DFT results

r2SCAN ΔSCF on r2SCAN+rVV10 geometries gives a surface O atom (bonded to 3 Si; 3.7 Å below the adsorbate-free surface's top heavy atom) beside reacted SiHCl3 (split into Cl3Si (on O) and H (on Si)) on dehydrated amorphous SiO₂ with strained, exposed Si sites and 1.4 free OH/nm² (surface coverage 0.69 nm⁻²) (remark: its lab check passed, but had no case like this; one small patch, and a learned potential made the glass; the surface is metastable, as it has a lower form; other products may be lower) an O 1s core-electron binding energy (CEBE) from the adsorbate-free substrate's vacuum level on a scale anchored to one measured line of 539.05 eV, a binding energy offset of the oxygen 1s photoemission peak from the substrate's own peak of 0.88 eV, an O 1s CLS in the initial-state approximation, relative to the substrate peak of 1.38 eV and a final-state term of ΔE_B(O 1s) relative to the substrate peak of -0.50 eV. ωB97M-V//ωB97X-D3(BJ) gives gaseous TaCl3(OAc) (name: (acetato)trichlorotantalum) (remark: not checked against measurements) an adiabatic ionization potential of 6.82 eV. HSE06 on r2SCAN geometries predicts that 4H-SiC:N (P63mc, [N] = 3.0×10²¹ cm⁻³, 6.25% of C sites) (periodically repeated neutral dopants, k site coordinated by 4 Si, r2SCAN lattice constants of the pristine host, site symmetry 3m, no SOC) (remark: not checked against measurements; another form is close in energy, and other methods may prefer it; the conduction band edge is ill-defined) has a dopant-induced shift of the lowest CBM sublevel of -1.017 eV, a spectral weight of the lowest CBM-derived level of 25 %, a change in energy on doping of the second-lowest level arising from the conduction band edge splitting of -0.098 eV, a spectral weight of the second-lowest level of the split conduction band edge of 57 %, an energy shift upon doping of the third-lowest level of the split conduction band minimum of 0.095 eV and a spectral weight of the third-lowest level into which the conduction band edge splits of 15 %. PBEsol gives Zr₅CSb₃ in P6₃/mcm, #193 (r2SCAN-optimized geometry) a mean Fermi velocity v_F of 2.47 ×10⁵ m/s. PBEsol on r2SCAN geometries predicts that slip by 1/6[11-2] on (111) in SiC in F-43m (in the glide set, beside an intrinsic fault, as in twinning) (remark: not checked against measurements) has a γ_usf above the defect-free crystal, relaxed only along the plane normal of 2895 mJ/m² and a GSFE at full slip relative to the perfect crystal, out-of-plane relaxation only of -24.1 mJ/m². ωB97M-V//ωB97X-D3(BJ) predicts that gaseous RhCp(NH3)⁺ (cation of: ammine(cyclopentadienyl)rhodium) has a ground-state spin multiplicity (2S + 1) of 2. ωB97M-V//ωB97X-D3(BJ) gives the gas-phase dissociation GaMe2(SiCl3)⁻ → GaMe2 + SiCl3⁻ (remark: not checked against measurements) a reaction energy for dissociation at 0 K of 1.17 eV. r2SCAN+rVV10 predicts that the etch step (*Si)GeH(OH)2 → *SiH + Ge(OH)2(g) (Ge(OH)2 leaving) on Si(111) capped by a monolayer of H, one on each topmost Si (periodic surface cell, 1.15 nm² in area) (remark: this method missed its lab check on barriers) has an E_a of 1.73 eV and a transition-state energy relative to the adsorbed products of 1.16 eV. PBE0-D3(BJ)/SMD//B3LYP-D4 gives aqueous Si-Si bond breaking by H2O with the aid of 1,2-diaminoethane for silicon modeled as a SiH₂(SiH₃)-SiH₃ cluster (explicit solvation by 3 further H2O, 1 mol dm⁻³ etchant, by an associative mechanism) (remark: this method missed its lab check) a ΔG‡(25 °C, largest rise from reactants or any earlier minimum) of 72.7 kJ mol⁻¹ and a log10(k_Eyring/s⁻¹) per bond at 25 °C with 1 mol/L etchant of 0.1. PBE0-D3(BJ)//ωB97X-D3(BJ) gives the gas-phase dissociation Te(OH)(OEt) → Te(OH) + OEt (remark: not checked against measurements; a structure keeps a stray imaginary mode) a bond dissociation energy D_0 of 2.20 eV. LAK ΔSCF on r2SCAN geometries gives the nearest metal to an H on metal at an O vacancy holding one H (charge +1) in amorphous In-Ga-Zn oxide (In:Ga:Zn = 10:1:1) (remark: not checked against measurements; a learned potential made the glass) an In 3d ΔBE spread (1σ over the 11 selected sites that are In) of 0.18 eV. PBEsol (partly with r2SCAN force constants) + T-matrix and Boltzmann transport predicts that substitutional C on the B site (C_B) in BN (boron nitride) in F4̄3m, #216 (q = -1, C relaxed off-site, no electron–phonon scattering, defect density 1e20 cm⁻³) (remark: the same calculation in r2SCAN missed its lab check on dopants that give free carriers) has an average mass-only phonon-defect scattering rate at 3 THz of 0.00021 ns⁻¹, an average mass-only phonon-defect scattering rate at 4 THz of 0.00070 ns⁻¹, an average mass-only phonon-defect scattering rate at 6 THz of 0.0038 ns⁻¹, an average mass-only phonon-defect scattering rate at 8 THz of 0.014 ns⁻¹, an average mass-only phonon-defect scattering rate at 12 THz of 0.098 ns⁻¹ and an average mass-only phonon-defect scattering rate at 16 THz of 0.48 ns⁻¹.